Computed values

Q: What does DFT-r2SCAN give for NiSi2 (space group Fm-3m) (fluorite-type structure, in shear on (001) along [100], other stresses relaxed)?
A: The strain normal to the shear plane at 19.2% shear strain is 2.1 %, the strain normal to the shear plane at 20.1% shear strain is 2.0 %, the strain normal to the shear plane at 21% shear strain is 1.8 %, the strain normal to the shear plane at 24.5% shear strain is 1.5 %, the strain normal to the shear plane at 28% shear strain is 1.0 % and the strain normal to the shear plane at 31.5% shear strain is 0.5 %.

Q: What does DFT-r2SCAN give for diplatinum silicide (Pt2Si) (space group #139) (in shear on (011) along [11-1], other stresses relaxed)?
A: The strain normal to the shear plane at 1.4% shear strain is 0.0 %, the strain normal to the shear plane at 2.4% shear strain is 0.0 %, the strain normal to the shear plane at 3% shear strain is 0.0 %, the strain normal to the shear plane at 3.5% shear strain is 0.0 %, the strain normal to the shear plane at 4.4% shear strain is 0.0 % and the strain normal to the shear plane at 5.2% shear strain is 0.0 %.

Q: What does DFT-PBEsol give for trinickel aluminide (Ni3Al) (space group #221) (L12 structure, in shear on (111) along [11-2], other stresses relaxed)?
A: The strain normal to the shear plane at 1.4% shear strain is 0.0 %, the strain normal to the shear plane at 3.5% shear strain is 0.0 %, the strain normal to the shear plane at 7% shear strain is 0.1 % and the strain normal to the shear plane at 10.5% shear strain is 0.2 %.

Q: What does DFT-r2SCAN give for platinum dialuminide (PtAl2) (space group #225) (fluorite-type structure, in biaxial tension in (111), equal strains in the plane, free along its normal) (remark: past the first instability in r2SCAN)?
A: The out-of-plane strain at 20% biaxial strain is -12.2 % and the out-of-plane strain at 22% biaxial strain is -12.7 %.

Q: What does DFT-r2SCAN give for an ordered alloy with O substituting for 1 of 16 Ge atoms in germanium (Ge) (space group #227) (neutral Ge15O cell of symmetry Imm2, in shear on (111) along [11-2], other stresses relaxed) (remark: the cell distorts with no load, and only one orientation of that was followed)?
A: The strain normal to the shear plane at 21% shear strain is 0.4 %, the strain normal to the shear plane at 24.5% shear strain is 0.5 %, the strain normal to the shear plane at 28% shear strain is 0.3 % and the strain normal to the shear plane at 31.5% shear strain is 0.0 %.

Task: estimate the DFT-r2SCAN result for CdS (space group F-43m) (in shear on (111) along [11-2], other stresses relaxed).
Answer: strain normal to the shear plane at 1.4% shear strain 0.0 %, strain normal to the shear plane at 3.5% shear strain 0.0 %, strain normal to the shear plane at 7% shear strain -0.1 %, strain normal to the shear plane at 10.5% shear strain -0.2 %, strain normal to the shear plane at 14% shear strain -0.4 % and strain normal to the shear plane at 17.5% shear strain -0.7 %

Task: estimate the DFT-r2SCAN result for silicon(IV) oxide (SiO2) (space group #92) (α-cristobalite structure, in shear on (011) along [100], other stresses relaxed).
Answer: strain normal to the shear plane at 42% shear strain -7.7 %, strain normal to the shear plane at 45.5% shear strain -8.7 % and strain normal to the shear plane at 47.2% shear strain -9.1 %

Task: estimate the DFT-r2SCAN result for disilicon dinitride oxide (Si2N2O) (space group #36) (sinoite structure, axes c < b < a, in shear on (001) along [010], other stresses relaxed).
Answer: strain normal to the shear plane at 21% shear strain 1.9 %, strain normal to the shear plane at 22.8% shear strain 2.2 %, strain normal to the shear plane at 23.2% shear strain 2.3 %, strain normal to the shear plane at 23.6% shear strain 2.4 %, strain normal to the shear plane at 24.1% shear strain 2.5 % and strain normal to the shear plane at 24.5% shear strain 1.8 %

Task: estimate the DFT-r2SCAN result for AlMo3 (space group #223) (Cr3Si-type structure, in shear on (001) along [010], other stresses relaxed).
Answer: strain normal to the shear plane at 1.4% shear strain 0.0 %, strain normal to the shear plane at 3.5% shear strain 0.0 %, strain normal to the shear plane at 7% shear strain 0.2 %, strain normal to the shear plane at 10.5% shear strain 0.4 %, strain normal to the shear plane at 14% shear strain 0.6 % and strain normal to the shear plane at 17.5% shear strain 1.0 %

Task: estimate the DFT-r2SCAN result for Ge3N4 (space group P63/m) (β-Si3N4-type structure, in shear on (0001) along [-12-10], other stresses relaxed).
Answer: strain normal to the shear plane at 1.4% shear strain 0.0 %, strain normal to the shear plane at 3.5% shear strain -0.1 %, strain normal to the shear plane at 7% shear strain -0.3 %, strain normal to the shear plane at 10.5% shear strain -0.5 %, strain normal to the shear plane at 14% shear strain -0.9 % and strain normal to the shear plane at 17.5% shear strain -1.4 %

Q: What does DFT-r2SCAN give for pentatitanium trisilicide (Ti5Si3) (space group #193) (Mn5Si3-type structure, in shear on (01-10) along [0001], other stresses relaxed)?
A: The strain normal to the shear plane at 1.4% shear strain is 0.0 %, the strain normal to the shear plane at 3.5% shear strain is 0.1 %, the strain normal to the shear plane at 7% shear strain is 0.2 %, the strain normal to the shear plane at 10.5% shear strain is 0.4 %, the strain normal to the shear plane at 14% shear strain is 0.8 % and the strain normal to the shear plane at 17.5% shear strain is 1.3 %.